| formula | symmetry | case | theory | remark | result |
|---|---|---|---|---|---|
| C-type scandia | - | Mg-Mg pair (Mg_Sc–Mg_Sc), charge 0, on the Sc site with 6 O at 2.08 to 2.16 Å and the Sc site with 6 O at 2.12 Å, atom: O with 1 O at 1.53 Å, 2 Mg at 2.04 to 2.34 Å and 1 Sc at 2.29 Å, 2.0 Å from the defect | DFT-r2SCAN | - | O Bader charge q (ground state) -0.82 e; Bader charge difference Δq of O (defective minus pristine crystal) 0.56 e |
| hexagonal SiC (4H, P6₃mc) containing 7.6×10²⁰ Be atoms/cm³ in place of 1.56% of the C atoms | - | periodic supercell, dopant charge state q = 0, k site next to 4 Si, undoped r2SCAN cell parameters, site point group 3m, SOC not included | HSE06 on r2SCAN geometries | not checked against measurements; another form is close in energy, and other methods may prefer it | doping-induced conduction band edge shift (aligned at the host cores) 0.065 eV; spectral weight retained by the conduction band edge 97 %; proportion of the CBM wavefunction residing on Be 0.7 %; conduction-band-edge spin splitting ΔEc (minority − majority) 0.026 eV |
| cubic ordered Mg₀.₂₅Zn₀.₇₅Se | P4̄3m, No. 215 | Se-site B, chemically ordered alloy | DFT-HSE06 | this charge state isn't settled | nearest-neighbor B-Se distance (charge state +5) 1.96 angstrom; magnitude of the B displacement from its lattice site for defect charge +5 3.02 angstrom; nearest-neighbor B-Se distance (charge state +3) 2.00 angstrom; magnitude of the B displacement from its lattice site for defect charge +3 2.45 angstrom; nearest-neighbor B-Zn distance (charge state +2) 2.04 angstrom; magnitude of the B displacement from its lattice site for defect charge +2 2.08 angstrom |
| Al diffusion along the symmetric tilt grain boundary of hcp Ru with boundary plane (112̄4) and tilt axis [11̄00] | - | - | DFT-PBEsol | the same calculation in r2SCAN missed its lab check | migration energy of the substitutional aluminum–ruthenium vacancy complex along [11̄00] 1.80 eV; migration energy of the substitutional aluminum–ruthenium vacancy complex along [224̄3̄] 1.79 eV; Em of the Al interstitial/interstitialcy along [11̄00] 2.36 eV; Em of the Al interstitial/interstitialcy along [224̄3̄] 2.00 eV |
| Si–H bond-breaking reaction of SiH₂(OH)-H with HF in water | - | associative pathway, 3 additional explicit waters, etchant concentration 1 mol/L | r2SCAN-D4/SMD//B3LYP-D4 | this method missed its lab check; the change with temperature is unreliable | decadic logarithm of the Eyring–Polanyi rate per bond in s⁻¹ at 80 °C with etchant at 1 mol dm⁻³ 4.9 |
| ZrO₂/SiO₂ on a (001)-oriented silicon substrate | - | O atom (bonded to 2 Si at 1.61 to 1.64 Å with an angle of 140°; 3.5 Å from the defect's centre; 0.8 Å into the amorphous SiO2 from the Si/SiO2 interface at the channel's lower face) at a Si dangling bond (backed by three Si) (charge 0; spin moment 1 μB; 0.7 Å into the Si from the Si/SiO2 interface at the channel's lower face) in a stack | DFT-HSE06 | one small model of the interface | oxygen partial atomic charge (IAO scheme, ground state) -0.90 e |
| β-Si3N4(0001) with 6.0 NH2 and 6.0 NH per nm² | - | C atom (in a molecule with no bond to the surface; bonded to 3 H and C; one of 2 alike) of intact adsorbed Ru(EtCp)2, coverage 0.67 per nm² | HSE06 ΔSCF on r2SCAN+rVV10 geometries | its lab check passed, but had no case like this | EB(C 1s) (adsorbate-free surface E_vac = 0, calibrated to one experimental line) 289.13 eV |
| α-aluminum oxide | - | Ga-Ga pair (Ga_Al–Ga_Al), spin-1/2 center with charge -1 and roughly C1 symmetry | DD-PBE0 on HSE06 geometries | this charge is never the stable one | total spin population on the Al atoms 0.03 electrons; total spin population on the Ga atoms 0.45 electrons; total spin population on the O atoms 0.53 electrons |
| near-interface Ga vacancy, Al₂O₃ on (110) In₀.₅Ga₀.₅As | - | depth 9.1 Å in In₀.₅Ga₀.₅As from interface 2, the lower (110) In₀.₅Ga₀.₅As face in contact with Al₂O₃, bonded to 4 As | DFT-HSE06 | one site in one model; one charge is only metastable; the defect moves or rebonds away from this site; this method missed its lab check | E(+2/+1) − EV, with EV of amorphous Al₂O₃ 2.89 eV; separation between the amorphous Al₂O₃ conduction-band edge and the +2/+1 trap level, EC − Et 2.54 eV; E(+1/0) − EV, with EV of In₀.₅Ga₀.₅As 0.82 eV; depth of the (+1/0) level below the In₀.₅Ga₀.₅As conduction band minimum -0.30 eV; E(+1/0) − EV, with EV of amorphous Al₂O₃ 4.19 eV; separation between the amorphous Al₂O₃ conduction-band edge and the +1/0 trap level, EC − Et 1.25 eV |
| 4H-silicon carbide | - | O-Si pair (O_C–Si_C), 4H polytype, charge +1, spin 1/2, on the hexagonal site of C and the quasi-cubic site of C, about Cs symmetry, nucleus: Si with 4 C at 1.86 to 1.90 Å, 3.1 Å from the atom with the most spin, mean of 2 alike | r2SCAN on HSE06 geometries | this charge is never the stable one | Voronoi spin population of the atom 0.008 electrons |
| amorphous InGaZnO_x (In/Ga/Zn molar ratio 2/3/1) | - | Ga atom (with a share of the trapped electrons; neighbours O at 1.86, 1.90 and 1.91 Å; nearest metal In at 2.61 Å; 1.95 Å from the defect) at an O vacancy with one H 4.2 Å away (charge -1; as H on metal; the missing O was bonded to 2 In and 2 Ga; the metals nearest to the vacant site are In at 1.6 Å, Zn at 1.8 Å, Ga at 1.9 Å, Ga at 3.1 Å and Ga at 3.6 Å) | DFT-r2SCAN | a learned potential made the glass; it may ionize in a larger cell; metals trap two of the electrons, and in HSE06 such forms are almost never as stable as charge +1 | ns(defect) − ns(no defect) within the same atom's sphere 0.09 |
| PdSi | Pnma | MnP-type structure, axes b < a < c, in shear on (101) along [010], other stresses relaxed | DFT-PBEsol | the same calculation in r2SCAN missed its lab check | ideal shear strength (first maximum of the true stress) 10.5 GPa |
| the reaction Al(CH3CH(CH2)CH3)2(Me-amd)* → Al(CH3CH(CH2)CH3)2* + Me-amd* on Al-terminated NiAl(100) | - | Me-amd: N,N'-dimethylacetamidinate | harmonic transition-state theory on RPBE//rev-vdW-DF2 | - | log10(k1/s⁻¹), forward step, T = 200 °C 11.9; log10(k1/s⁻¹), forward step, T = 300 °C 12.3; log10(k1/s⁻¹), forward step, T = 400 °C 12.6; log10 of the backward rate constant in site⁻¹ s⁻¹ at 300 °C and unit coverages 5.8; base-10 logarithm of the reactive sticking coefficient at 300 °C -4.1 |
| Cu occupying a lattice site of Si with additional H near the interface between a film of SiO₂ and its Si(001) substrate | - | depth in Si = 3.6 Å, relative to interface 1 | DFT-r2SCAN | one site in one model; not checked against measurements | H binding energy at fixed charge state q = 0 (free-atom reference, positive = bound) 2.82 eV; H binding energy at fixed charge state q = -1 (free-atom reference, positive = bound) 2.50 eV; H binding energy at fixed charge state q = -2 (free-atom reference, positive = bound) 2.56 eV; binding energy relative to an isolated H atom with the Fermi level at the Si valence band maximum (positive = bound) 2.82 eV; H binding energy with respect to the isolated atom, Fermi energy at the centre of the Si band gap (positive if binding is favourable) 2.59 eV; binding energy Eb with respect to a free H atom (EF at the Si CBM, Eb > 0 if bound) 2.50 eV |
| orthorhombic zirconium disilicide | Cmcm, No. 63 | (010) cleavage, C49 type, setting with c < a < b, stepped cleavage surface, 3.67 Å × 7.37 Å in-plane cell | RPBE on rescaled r2SCAN geometries | not checked against measurements | relaxed W_sep (two-surface total, lowest-energy r2SCAN geometry found) 2.73 J m-2 |
| substitutional F on the O site in amorphous In-Ga-O (In:Ga = 2:1) | - | O position with first-shell Ga at 1.87, 1.89 Å and In at 2.41, 2.47 Å in the undefected host, EF at the CB minimum, (1/2)F₂ and (1/2)O₂ as energy references | HSE06 (relaxed in HSE06) | a learned potential made the glass; not checked against measurements; one site in one model; includes a lasting rearrangement of the glass | formation energy at charge +1 -0.44 eV |